Calculated properties

| Formula | Case | Theory | Remark | Result |
|---|---|---|---|---|
| Cr-doped m-Hf0.5Zr0.5O2 (P21/c), 12.5 cat% Cr, with 3.12% compensating O vacancies | fully relaxed, single Hf14Zr14Cr4O62 SQS | r²SCAN+rVV10 | - | average clamped static dielectric constant 17.7; smallest principal component of the clamped static dielectric tensor 15.0; middle eigenvalue of the static dielectric tensor at fixed strain 18.3; largest principal static relative permittivity ε^S 19.9 |
| ZrO2 in the polar orthorhombic phase (space group Pca2_1, No. 29) with uncompensated V_O on 3.12% of O sites | (111) film, ε_biaxial = 0%, Zr32O62 per cell | PBEsol | not checked against measurements | average clamped static dielectric constant 26.2; ε⊥ (static, normal to the film plane, fixed strain) 26.5; average high-frequency dielectric constant ε∞ 6.09; κ along the long axis a (static, fixed strain) 23.1; ε22^S (static) 28.4; static relative permittivity εr along the polar c-axis at constant strain 27.0 |
| tetragonal (P42/nmc) Hf0.5Zr0.5O2:Ba with Ba at a cation-site fraction of 3.12% and compensating V_O at an O-site fraction of 1.56% | lattice-matched to the polar phase's (001) plane under -3% biaxial strain, own minimum-energy orientation, cation disorder from a single Zr16Hf15BaO63 SQS | PBEsol | the same calculation in r2SCAN+rVV10 missed its lab check; the tetragonal cell is distorted, and is tetragonal only on average | average clamped static dielectric constant 29.1; static εzz at fixed strain (z along both the film normal and the fourfold axis) 21.0; smallest principal component of the clamped static dielectric tensor 21.0; middle eigenvalue of the static dielectric tensor at fixed strain 30.3; largest principal static relative permittivity ε^S 36.1 |
| polar orthorhombic (Pca21) Hf0.5Zr0.5O2 with Er on 6.25% of the cation sites and compensating vacancies on 1.56% of the O sites | (001) film, in-plane biaxial strain 0%, a single quasi-random Hf15Zr15Er2O63 configuration | PBEsol | not checked against measurements | average clamped static dielectric constant 24.0; ε⊥ (static, normal to the film plane, fixed strain) 25.3; average high-frequency dielectric constant ε∞ 5.25; κ along the long axis a (static, fixed strain) 21.0; ε22^S (static) 25.8; static relative permittivity εr along the polar c-axis at constant strain 25.3 |
| polar orthorhombic (Pca21) ZrO2 with Zn on 3.12% of the cation sites and compensating vacancies on 1.56% of the O sites | (111) film, in-plane biaxial strain +2%, a single quasi-random Zr31ZnO63 configuration | r²SCAN+rVV10 | not checked against measurements | average clamped static dielectric constant 28.1; ε⊥ (static, normal to the film plane, fixed strain) 27.5; average high-frequency dielectric constant ε∞ 5.00; κ along the long axis a (static, fixed strain) 22.1; ε22^S (static) 29.9; static relative permittivity εr along the polar c-axis at constant strain 32.4 |
| tetragonal (P42/nmc) ZrO2 with Si on 6.25% of the cation sites | clamped to the polar phase's (111) plane at +2% biaxial strain, in its own lowest orientation, one quasi-random Zr30Si2O64 cell | LDA | the same calculation in r2SCAN+rVV10 missed its lab check; the tetragonal cell is distorted, and is tetragonal only on average | average clamped static dielectric constant 31.0; static κ normal to the film at fixed strain, fourfold axis about 55° off the film normal 24.9; smallest principal component of the clamped static dielectric tensor 22.2; middle eigenvalue of the static dielectric tensor at fixed strain 30.9; largest principal static relative permittivity ε^S 39.7 |
| polar orthorhombic (Pca21) HfO2 with Ba on 3.12% of the cation sites and compensating vacancies on 1.56% of the O sites | (001) film, in-plane biaxial strain -1%, a single quasi-random Hf31BaO63 configuration | r2SCAN | not checked against measurements | average clamped static dielectric constant 21.0; ε⊥ (static, normal to the film plane, fixed strain) 22.3; average high-frequency dielectric constant ε∞ 4.70; κ along the long axis a (static, fixed strain) 19.0; ε22^S (static) 21.8; static relative permittivity εr along the polar c-axis at constant strain 22.3 |
| polar orthorhombic (Pca21) HfO2 with Sr on 6.25% of the cation sites and compensating vacancies on 3.12% of the O sites | fully relaxed, single Hf30Sr2O62 SQS | PBEsol | - | average clamped static dielectric constant 22.5; κ along the long axis a (static, fixed strain) 20.7; ε22^S (static) 23.3; static relative permittivity εr along the polar c-axis at constant strain 23.5 |
| HfO2:(Gd,Nb) in the polar Pca2₁ phase, on 3.12% and 3.12% of cation sites respectively | fully relaxed, single Hf30GdNbO64 SQS | PBEsol | - | average clamped static dielectric constant 23.0; κ along the long axis a (static, fixed strain) 20.6; ε22^S (static) 25.5; static relative permittivity εr along the polar c-axis at constant strain 23.0 |
| rutile TiO2 with 2 Al for Ti and 1 O vacancy in 16 formula units | lowest arrangement found, (110) film at +1% biaxial strain, space group Cm, the ideal rutile cell's axes a ≤ b, single domain at 0 K and fixed strain | PBEsol | the same calculation in r2SCAN+rVV10 missed its lab check; the rutile cell can't hold a distortion that may lower it; for one orientation of the dopants; the cell is polar, so this may be a frozen ferroelectric's response; undoped rutile TiO2 comes out much too soft | average total (electronic + ionic) dielectric constant 123; static dielectric constant perpendicular to the film 71.4; εs along a 110; static εr along b 110; static relative permittivity along the c axis 148 |
| P42/nmc ZrO2 containing 6.25 cation% Y, 3.12 cation% Si and compensating vacancies on 1.56% of O sites | fully relaxed, single Zr29Y2SiO63 SQS | LDA | the same calculation in r2SCAN+rVV10 missed its lab check | average clamped static dielectric constant 33.6; smallest principal component of the clamped static dielectric tensor 24.5; middle eigenvalue of the static dielectric tensor at fixed strain 35.7; largest principal static relative permittivity ε^S 40.6 |
| P42/nmc tetragonal ZrO2 containing 6.25% lanthanum and 6.25% tantalum on the metal sites | fully relaxed, single Zr28La2Ta2O64 SQS | LDA | the same calculation in r2SCAN+rVV10 missed its lab check | average clamped static dielectric constant 45.2; smallest principal component of the clamped static dielectric tensor 25.1; middle eigenvalue of the static dielectric tensor at fixed strain 44.3; largest principal static relative permittivity ε^S 66.0 |
| P21/c ZrO2 with 6.25% of the cations replaced by Ce | lattice-matched to the polar phase's (111) plane under +2% biaxial strain, own minimum-energy orientation, cation disorder from a single Zr30Ce2O64 SQS | r2SCAN | not checked against measurements | average clamped static dielectric constant 22.8; ε⊥ at constant strain (long axis ≈55°, twofold axis ≈55° to the film normal, normal within the obtuse monoclinic angle) 23.6; average high-frequency dielectric constant ε∞ 5.13; smallest principal component of the clamped static dielectric tensor 19.4; middle eigenvalue of the static dielectric tensor at fixed strain 24.1; largest principal static relative permittivity ε^S 25.0 |
| anatase-type TiO2 with Ti-site co-doping by 4 Sc and 4 Ta per 8 formula units | lowest-energy configuration in the search, zero-stress geometry, symmetry P2/c, a ≤ b along the parent anatase axes, single-domain crystal at constant strain, 0 K | PBEsol | the same calculation in r2SCAN+rVV10 missed its lab check | average total (electronic + ionic) dielectric constant 15.6; εs along a 16.4; static εr along b 16.4; static relative permittivity along the c axis 14.2 |
| anatase TiO2 with 1 Sr for Ti and 2 Ta for Ti in 16 formula units | lowest arrangement found, stress-free, space group C2, the ideal anatase cell's axes a ≤ b, single domain at 0 K and fixed strain | PBEsol | the same calculation in r2SCAN+rVV10 missed its lab check | average total (electronic + ionic) dielectric constant 44.2; εs along a 52.5; static εr along b 52.5; static relative permittivity along the c axis 27.6 |
| polar orthorhombic Hf0.5Zr0.5O2 (space group 29) with a cation-site Ge fraction of 6.25% | (001) film, in-plane biaxial strain -2%, a single quasi-random Hf15Zr15Ge2O64 configuration | PBEsol | not checked against measurements | average clamped static dielectric constant 23.2; ε⊥ (static, normal to the film plane, fixed strain) 25.8; average high-frequency dielectric constant ε∞ 5.31; κ along the long axis a (static, fixed strain) 19.4; ε22^S (static) 24.3; static relative permittivity εr along the polar c-axis at constant strain 25.8 |